Computed values

Compound & Space group & Case & Method & Remark & Result \\
\hline
amorphous InZnO_x (In/Zn = 1/5) & - & Zn atom (bonded to 4 O; 2.98 Å from the defect) at interstitial H (charge +1; as a hydroxyl; nearest metals Zn at 2.4 Å, Zn at 2.5 Å, Zn at 2.6 Å, Zn at 2.6 Å and Zn at 2.7 Å) & LAK on r²SCAN geometries & such values missed their lab check; a learned potential made the glass; includes a lasting rearrangement of the glass & quadrupole coupling C_Q of ⁶⁷Zn -14.3 MHz \\
hydrogen interstitial defect in a-In-Zn-O, In/Zn = 1/3 & - & avg. over sites & DD-PBE0 & a learned potential made the glass; not checked against measurements; some of its traps are shallow in r2SCAN, and may ionise in a larger cell & energy as a hydroxyl beside two trapped electrons less that as a hydride (charge -1) -0.12 eV \\
amorphous mixed oxide of indium, gallium and zinc in the atomic proportions 5:1:6 & - & In atom (bonded to 4 O and 1 H; to 4 O without the defect; 1.98 Å from the defect) at interstitial H (charge -1; as H on metal; nearest metals Zn at 1.9 Å, In at 2.0 Å, In at 2.2 Å, Zn at 3.2 Å and Ga at 3.3 Å) & r2SCAN & not checked against measurements; a learned potential made the glass; usually not the lowest form at this charge; without the cell's charged background, about 0.2 eV higher per unit of positive charge; with the core hole its sign may differ & initial-state In 1s binding-energy shift (relative to its element's mean in the defect-free film) 0.29 eV; initial-state In 1s binding-energy shift (relative to the same atom without the defect) -0.28 eV \\
gaseous BH(NEt2) & - & name: (diethylamido)hydridoboron & binary-encounter-Bethe (BEB) theory on Hartree-Fock orbitals with an ωB97M-V threshold & not checked against measurements & total electron-impact ionization cross section at 50 eV 14.0 Å²; total electron-impact ionization cross section at 70 eV 14.9 Å²; total electron-impact ionization cross section at 100 eV 14.5 Å²; total electron-impact ionization cross section at 200 eV 11.5 Å²; total electron-impact ionization cross section at 500 eV 6.71 Å²; total electron-impact ionization cross section at 1000 eV 4.06 Å² \\
Si(100)-(2×1), with one NH2 and one H on each dimer, and every NH2 on the same side of the row & - & band of the rock of NH2 bonded to Si (mixed with the Si-N stretch of NH2 bonded to Si; the lower in wavenumber of 2 such; 3 modes per cell) at the reacting site after the step N-H* + MoO2Cl2 → N-MoO2Cl* + HCl, 1.2 nm² cell & rev-vdW-DF2 & not checked against measurements; the product may have lower forms & infrared intensity (per cell, field normal to the surface) 2.9 km/mol \\
the gas-phase reaction Zr(NEtMe)4 + NH3 → Zr(NH2)(NEtMe)3 + HNEtMe & - & - & PBE0-D3(BJ) & not checked against measurements; the barrier from the reactants' complex may be much higher & activation enthalpy at 298 K (one step, from separated reactants) 8.8 kJ/mol; activation entropy at 298 K and 1 bar (one step, from separated reactants) -168 J/(mol K) \\
reaction Ru(CH2CHCHCH2)(PhEt)* + O* → Ru(cyclo[C(CH2CH2)CHCHCHCHCH])(CH2CHCHCH2)* + OH* on Ru(10-15) & - & PhEt: ethylbenzene & harmonic transition-state theory on RPBE//rev-vdW-DF2 & only an estimate, as no saddle converged; further bonds break past the saddle & log10 of the forward rate constant in s⁻¹ (200 °C, per site at unit coverages) -8.5; log10 of the forward rate constant in s⁻¹ (300 °C, per site at unit coverages) -4.9; log10 of the forward rate constant in s⁻¹ (400 °C, per site at unit coverages) -2.3 \\
regular hafnium-oxygen bond near the interface of amorphous HfO$_{2}$ on amorphous In$_{3}$GaZn$_{2}$O$_{8}$ & - & 1.7 Å into the amorphous HfO2 from interface 1, total charge 0, reaction: among the atoms of Hf-O + H2, a step that breaks Zn-O and H-H and forms In-H, Zn-O and O-H & r2SCAN & one path at one site in one model; a more direct path may be much lower; not checked against measurements & forward barrier 0.36 eV; reverse barrier 0.47 eV \\
Co3Mn surface alloy on Co(0001), confined to the top layer & - & - & r²SCAN+rVV10 & the added element's arrangement is assumed & work function 4.47 eV \\
InGaZnO4 & P2/m & vacancy of O next to a vacancy of O, with its cations ordered, in its lowest form at each charge & HSE06 & not checked against measurements & change in formation energy at a hydrostatic volume change of -1.5% (charge 0) -184 meV; change in formation energy at -2% biaxial strain in the (001) plane (charge 0) -532 meV; change in formation energy at -1% strain under uniaxial stress along [100] (charge 0) -87 meV \\
AlMe3 adsorbed on hydroxylated wurtzite ZnO(0001), with 5.6 bridging OH per nm² & - & coverage 0.92 per nm², reacted: split into AlC2H6 (on O) and CH3 (on Zn), 1 Al-C bond opened & RPBE-D3//r²SCAN+rVV10 & not checked against measurements; the slab has an unscreened polarization field; counts from the monomer, though the vapour can be largely dimers; other products may be lower & reactive adsorption energy from the gas (negative if exothermic) -3.29 eV \\
In_Hf near the a-HfO$_{2}$/a-InGaZn$_{4}$O$_{7}$ interface & - & d = 0.7 Å from interface 1 into a-HfO$_{2}$, local coordination 5 × O & r2SCAN & one site in one model; the same calculation in HSE06 missed its lab check & effective correlation energy U (charge 0) 0.13 eV \\
rhombohedral YOF & R$\bar{3}$m & Zr$_{Y}$ defect & r²SCAN with HSE06 band edges & less sure for a partly filled d or f shell; the carriers may be the host's own; a charge may not be stable; the host's gap may be too narrow; this method missed its lab check & transition level above valence band (0/-1) 5.92 eV; transition level below conduction band (0/-1) 0.72 eV; transition level above valence band (-1/-2) 6.31 eV; transition level below conduction band (-1/-2) 0.33 eV \\
isolated Fe atom on defective free-standing ML 1T-HfSe$_{2}$ (one V_Se, upper Se sublayer) & - & at its adsorption site for approach from above, sheet supercell of 47 atoms & HSE06+rVV10 on r²SCAN+rVV10 geometries & - & highest filled level relative to the vacuum (on the atom's side) -5.02 eV; lowest empty level relative to the vacuum (on the atom's side) -4.66 eV \\
Na dissolved interstitially in a-Si:H with 10% H & - & net charge +1, mean of the cells & HSE06 on r²SCAN geometries & not checked against measurements; a learned potential made the glass; a saddle is unconfirmed & barrier to migrate 10 Å from its lowest site 1.90 eV \\
atomic H on the Cu(100) surface & - & 1.7 H atoms/nm², most stable site & rev-vdW-DF2 & - & vibrational frequency of H in the fixed host (lowest of three modes) 463 cm⁻¹; vibrational frequency of H in the fixed host (middle of three modes) 473 cm⁻¹; vibrational frequency of H in the fixed host (highest of three modes) 667 cm⁻¹ \\